DFT results

CsCdInS3 in C2/c, Na on Cd's site by r2SCAN+rVV10, against HSE06's band edges → defect's donor level, below the conduction-band bottom 2.13 eV, dopant acceptor level above the valence-band top 0.87 eV, defect's deepest level, from the nearer band edge 0.87 eV
barium metasilicate in P2₁2₁2₁, no. 19, N dopant on an O site (N_O) by r2SCAN, against HSE06's band edges → defect's donor level, below the conduction-band bottom 5.60 eV, defect's acceptor level, above the valence-band top 2.35 eV, depth of N's deepest level 2.35 eV
ZnGaAlGeN₄ in P2₁, no. 4, Cu dopant on a Ga site (Cu_Ga) by r2SCAN, against HSE06's band edges → defect's donor level, below the conduction-band bottom 2.89 eV, defect's acceptor level, above the valence-band top 1.78 eV, defect's deepest level, from the nearer band edge 1.76 eV
Cd3BeO4 in Pmn21, interstitial H by a hydrogen-like model (on r2SCAN's band mass) (remark: a hydrogen-like estimate) → defect's donor level, below the conduction-band bottom 0.03 eV, defect's deepest level, from the nearer band edge 0.03 eV
CaIn2O4 in Fd-3m, interstitial H by a hydrogen-like model (on r2SCAN's band mass) (remark: a hydrogen-like estimate) → defect's donor level, below the conduction-band bottom 0.05 eV, defect's deepest level, from the nearer band edge 0.05 eV
barium telluride in Cmcm, no. 63, H interstitial defect (Hᵢ) by r2SCAN, against HSE06's band edges (remark: relaxed again to a volume 8% larger than its try's) → defect's donor level, below the conduction-band bottom 1.03 eV, defect's acceptor level, above the valence-band top 0.99 eV, defect's deepest level, from the nearer band edge 0.99 eV, formation energy of interstitial H⁺ at the valence-band top 0.84 eV
NaGaSi₂N₄ in I-4, no. 82, B dopant on a Si site (B_Si) by r2SCAN, against HSE06's band edges → defect's donor level, below the conduction-band bottom 2.63 eV, defect's acceptor level, above the valence-band top 1.66 eV, defect's deepest level, from the nearer band edge 1.66 eV
Be₂TeSe in Pna2₁, no. 33, H interstitial defect (Hᵢ) by r2SCAN, against HSE06's band edges → defect's donor level, below the conduction-band bottom 2.41 eV, defect's deepest level, from the nearer band edge 1.05 eV, defect's acceptor level, above the valence-band top 1.05 eV, formation energy of interstitial H⁺ at the valence-band top 1.29 eV
La₆TeO₁₂ in R-3, no. 148, Ca dopant on a La site (Ca_La) by r2SCAN, against HSE06's band edges → defect's donor level, below the conduction-band bottom 3.51 eV, defect's acceptor level, above the valence-band top 1.09 eV, defect's deepest level, from the nearer band edge 1.09 eV
BaZnS2 in Pnma, Sb on S's site by r2SCAN, against HSE06's band edges → defect's donor level, below the conduction-band bottom 2.05 eV, height of Sb's acceptor level above the valence-band top 1.49 eV, defect's deepest level, from the nearer band edge 1.39 eV
Ga3Si4S3 in P3m1, interstitial H by r2SCAN+rVV10, against HSE06's band edges → defect's donor level, below the conduction-band bottom 0.92 eV, defect's acceptor level, above the valence-band top 0.34 eV, defect's deepest level, from the nearer band edge 0.34 eV, formation energy of interstitial H⁺ at the valence-band top 1.46 eV
BeGeN₂ in Pna2₁, no. 33, O dopant on a N site (O_N) by r2SCAN, against HSE06's band edges → defect's donor level, below the conduction-band bottom 1.45 eV, defect's acceptor level, above the valence-band top 3.57 eV, defect's deepest level, from the nearer band edge 1.45 eV
AgZn₂InTe₄ in I-42m, no. 121, H interstitial defect (Hᵢ) by r2SCAN, against HSE06's band edges → defect's donor level, below the conduction-band bottom 0.50 eV, defect's acceptor level, above the valence-band top 0.97 eV, defect's deepest level, from the nearer band edge 0.50 eV, formation energy of interstitial H⁺ at the valence-band top 1.08 eV
Sn₃Ta₂O₈ in C2/c, no. 15, N dopant on an O site (N_O) by r2SCAN+rVV10, against HSE06's band edges → defect's donor level, below the conduction-band bottom 2.01 eV, defect's acceptor level, above the valence-band top 0.66 eV, depth of N's deepest level 0.66 eV
ZnBe₄S₅ in P2₁, no. 4, Al dopant on a Zn site (Al_Zn) by r2SCAN, against HSE06's band edges → defect's donor level, below the conduction-band bottom 0.92 eV, defect's acceptor level, above the valence-band top 3.90 eV, defect's deepest level, from the nearer band edge 0.92 eV
Cu2AlBTe4 in I-4, interstitial H by r2SCAN, against HSE06's band edges → defect's donor level, below the conduction-band bottom 1.69 eV, defect's acceptor level, above the valence-band top 0.38 eV, defect's deepest level, from the nearer band edge 0.38 eV
tin tungstate in P2₁/c, no. 14, N dopant on an O site (N_O) by r2SCAN+rVV10, against HSE06's band edges (remark: relaxed again to a c axis 8% shorter than its try's) → defect's donor level, below the conduction-band bottom 2.12 eV, defect's acceptor level, above the valence-band top 0.96 eV, depth of N's deepest level 0.96 eV
chalcopyrite lithium indium telluride in I-42d, no. 122, vacancy on the Te sublattice (V_Te) by r2SCAN+rVV10, against HSE06's band edges → defect's donor level, below the conduction-band bottom 1.77 eV, defect's acceptor level, above the valence-band top 1.74 eV, defect's deepest level, from the nearer band edge 0.57 eV
Y2O2Te in I4/mmm, interstitial H by r2SCAN+rVV10, against HSE06's band edges → defect's donor level, below the conduction-band bottom 1.20 eV, defect's acceptor level, above the valence-band top 0.46 eV, defect's deepest level, from the nearer band edge 0.46 eV, formation energy of interstitial H⁺ at the valence-band top 1.33 eV
Be3WN4 in Pmn21, Al on Be's site by r2SCAN, against HSE06's band edges → defect's donor level, below the conduction-band bottom 0.43 eV, defect's deepest level, from the nearer band edge 0.43 eV
InAl₃Sb₄ in Pmc2₁, no. 26, H interstitial defect (Hᵢ) by r2SCAN, against HSE06's band edges → defect's donor level, below the conduction-band bottom 0.93 eV, defect's acceptor level, above the valence-band top 0.35 eV, defect's deepest level, from the nearer band edge 0.35 eV, formation energy of interstitial H⁺ at the valence-band top 1.51 eV